At the transition-state theory on HSE06-D3(BJ)//r2SCAN+rVV10 level, tricarbonyl(trimethylenemethane)ruthenium adsorbed on a full inhibitor layer of butanethiol (bound by BuSH → C4H9S* + H*; 0.7 per nm²) on dried amorphous SiO2 with 1.4 × 10¹⁴ free OH/cm² and strained, exposed surface Si (surface cell area 1.45 nm²) (remark: not checked against measurements; one patch of a glass that a learned potential made; the slab has a lower form; with estimated vibrations) shows an Arrhenius activation energy Ea,des for desorption of the intact molecule, T = 250 °C of 0.62 eV, a log10[k_des,mol (s⁻¹)] at 150 °C of 10.2, a log10[k_des,mol (s⁻¹)] at 250 °C of 11.6 and a log10[k_des,mol (s⁻¹)] at 350 °C of 12.6.
At the transition-state theory on rev-vdW-DF2//r2SCAN+rVV10 level, bis(ethylcyclopentadienyl)ruthenium adsorbed on a full inhibitor layer of phenol (bound by phenol → C6H5O* + ½ H2; 2.5 per nm²), less one molecule per cell, on bare ruthenium(0001) (1.57 nm² surface unit cell, gas-phase pressure of 10 Pa) (remark: not checked against measurements; with estimated vibrations) shows a base-10 logarithm of the equilibrium fractional coverage of the intact adsorbate at 250 °C, without reactions of -6.7.
At the optB88-vdW//r2SCAN+rVV10 level, W(CO)6 adsorbed on a full inhibitor layer of butanethiol (bound by BuSH → C4H9S* + ½ H2; 6.1 per nm²) on bare tungsten(110) (surface cell area 1.48 nm²) (remark: not checked against measurements) shows an energy change on adsorption of the intact molecule (negative if bound) of -0.44 eV.
At the transition-state theory on optB88-vdW//r2SCAN+rVV10 level, the reaction O-[C6H11]* + HfCl4 → O-HfCl3* + [C6H11]Cl at a full inhibitor layer of 3-hexyne (bound by hexyne + H* → C6H11*; 3.1 per nm²), less one molecule per cell, on TiN(111) capped by 1 ML O in the next-layer N positions, with one in three O bearing H (1.62 nm² surface unit cell, gas-phase pressure of 10 Pa) (remark: not checked against measurements; from a constrained structure, not a true saddle; the final products' energy is unknown; with estimated vibrations) shows a log10(net TOF / s⁻¹) at 150 °C, without competing reactions of -38.2, a log10(net TOF / s⁻¹) at 250 °C, without competing reactions of -31.2 and a log10(net TOF / s⁻¹) at 350 °C, without competing reactions of -26.5.
According to transition-state theory on ωB97M-V//r2SCAN+rVV10, HfCl4 adsorbed on a full inhibitor layer of butyltrihydroxysilane (bound by Si(nBu)(OH)3 + OH* → SiC4H11O3* + H2O; 4.2 per nm²), less one molecule per cell, on a-HfO2 with an OH site density of 6.7 sites/nm² (surface cell area 1.19 nm²) (remark: not checked against measurements; one patch of a glass that a learned potential made; the reference layer relaxed to a lower form; with estimated vibrations) has an Arrhenius activation energy Ea,des for desorption of the intact molecule, T = 250 °C of 1.78 eV, a log10[k_des,mol (s⁻¹)] at 150 °C of -3.9, a log10[k_des,mol (s⁻¹)] at 250 °C of 0.1 and a log10[k_des,mol (s⁻¹)] at 350 °C of 2.9.
According to transition-state theory on r2SCAN+rVV10, the reaction [C6H6N]* + Hf(MeCp)2Me2 → Me* + [C6H6N]Hf(MeCp)2Me (Hf(MeCp)2Me2 = dimethylbis(methylcyclopentadienyl)hafnium) at a full inhibitor layer of aniline (bound by aniline → C6H6N* + ½ H2; 5.4 per nm²), less one molecule per cell, on bare Cu(111) (1.48 nm² cell, gas at 10 Pa) (remark: not checked against measurements; a higher saddle may lie on the way; a lower path may exist; a surface atom is drawn up, over an unknown barrier; an inhibitor lifts off the surface, over an unknown barrier; an unconfirmed saddle; with estimated vibrations) has an Arrhenius activation energy for reaction from the adsorbed state (250 °C) of 2.66 eV, a log10 of the first-order pre-exponential factor for reaction of the adsorbed species in s⁻¹ at 250 °C of 12.2, a log10 of the surface reaction rate constant relative to the adsorbed state, k in s⁻¹, T = 250 °C of -13.4, a log10(k_rev/s⁻¹) at 250 °C of 6.5 and a decadic logarithm of the reaction probability per incident molecule at 250 °C of -26.3.
At the RPBE//r2SCAN+rVV10 level, the reaction MoO2(acac)2 → C10H13MoO6* + H* (by C-H scission, with the H going to the surface's N; MoO2(acac)2 = bis(acetylacetonato)dioxomolybdenum) on bare c-TaN(100) (distorted) (surface cell area 1.54 nm²) (remark: not checked against measurements; a structure isn't fully relaxed; its electronic state is in doubt; other bonds change too; the ideal slab's distortion is peculiar to this cell) shows a ΔE_rxn (separated reactants → adsorbed products) of -3.12 eV.